Simulation summary

Rh(111) surface | r2SCAN meta-GGA | E_ad (intact CH4, r2SCAN): -0.08 eV
monoclinic Ti2NpO6(20-1) surface (#12) | r2SCAN meta-GGA | E_ad (intact CH4, r2SCAN): -0.10 eV
hexagonal FeSc6Te2(10-10) surface (#189) | r2SCAN meta-GGA | E_ad (intact CH4, r2SCAN): -0.13 eV
orthorhombic ScGe(010) surface (#63) | r2SCAN meta-GGA | E_ad (intact CH4, r2SCAN): -0.17 eV
orthorhombic NiErSi3(131) surface (#65) | r2SCAN meta-GGA | E_ad (intact CH4, r2SCAN): -0.22 eV
KCuSn3 (I4mm), (101) surface | r2SCAN meta-GGA | E_ad (intact CH4, r2SCAN): -0.11 eV
orthorhombic Zn2PtHf(001) surface (#63) | r2SCAN meta-GGA | E_ad (intact CH4, r2SCAN): -0.20 eV
tetragonal Ga2CuAsS2(001) surface (#119) | r2SCAN meta-GGA | E_ad (intact CH4, r2SCAN): -0.07 eV
Y5Te4Se (I4/m), (001) surface | r2SCAN meta-GGA | E_ad (intact CH4, r2SCAN): -0.15 eV
Re2B3 (P63/mmc), (10-10) surface | r2SCAN meta-GGA | E_ad (intact CH4, r2SCAN): -0.20 eV
orthorhombic PdY3(010) surface (#62) | r2SCAN meta-GGA | E_ad (intact CH4, r2SCAN): -0.16 eV
rhombohedral Zn17Ca2(0001) surface (#166) | r2SCAN meta-GGA | E_ad (intact CH4, r2SCAN): -0.17 eV
orthorhombic Y3Te2(100) surface (#62) | r2SCAN meta-GGA | E_ad (intact CH4, r2SCAN): -0.21 eV
orthorhombic AlBa3Sb3(001) surface (#64) | r2SCAN meta-GGA | E_ad (intact CH4, r2SCAN): -0.13 eV
rhombohedral Zn15Ag2Sc2(0001) surface (#166) | r2SCAN meta-GGA | E_ad (intact CH4, r2SCAN): -0.13 eV
YAl2Ge2 (P-3m1), (10-12) surface | r2SCAN meta-GGA | E_ad (intact CH4, r2SCAN): -0.22 eV
tetragonal TbSe2(001) surface (#129) | r2SCAN meta-GGA | E_ad (intact CH4, r2SCAN): -0.07 eV
orthorhombic CuPd4Mg(131) surface (#65) | r2SCAN meta-GGA | E_ad (intact CH4, r2SCAN): -0.10 eV
Ga5As3Te3 (Pmm2), (010) surface | r2SCAN meta-GGA | E_ad (intact CH4, r2SCAN): -0.09 eV
cubic PdAsSe(100) surface (#198) | r2SCAN meta-GGA | E_ad (intact CH4, r2SCAN): -0.07 eV
rhombohedral Zn17Yb2(0001) surface (#166) | r2SCAN meta-GGA | E_ad (intact CH4, r2SCAN): -0.20 eV
InGaO2 (R32), (0001) surface | r2SCAN meta-GGA | E_ad (intact CH4, r2SCAN): -0.06 eV
MnP-type PtGe (Pnma), (010) surface | r2SCAN meta-GGA | E_ad (intact CH4, r2SCAN): -0.06 eV
Y4As3 (I-43d), (211) surface | r2SCAN meta-GGA | E_ad (intact CH4, r2SCAN): -0.23 eV
rhombohedral AlGaSb2(11-20) surface (#160) | r2SCAN meta-GGA | E_ad (intact CH4, r2SCAN): -0.08 eV
triclinic Ni7Ta3(001) surface (#2) | r2SCAN meta-GGA | E_ad (intact CH4, r2SCAN): -0.33 eV
A15 Nb3Os (Pm-3n), (100) surface | r2SCAN meta-GGA | E_ad (intact CH4, r2SCAN): -0.19 eV
BaAgP (P63/mmc), (10-12) surface | r2SCAN meta-GGA | E_ad (intact CH4, r2SCAN): -0.17 eV
orthorhombic AlZn2CaSi(001) surface (#44) | r2SCAN meta-GGA | E_ad (intact CH4, r2SCAN): -0.11 eV
monoclinic Zn3PtSr2(20-1) surface (#8) | r2SCAN meta-GGA | E_ad (intact CH4, r2SCAN): -0.09 eV
cubic RhGd(110) surface (#221) | r2SCAN meta-GGA | E_ad (intact CH4, r2SCAN): -0.15 eV
La3SiBr3 (I4132), (110) surface | r2SCAN meta-GGA | E_ad (intact CH4, r2SCAN): -0.26 eV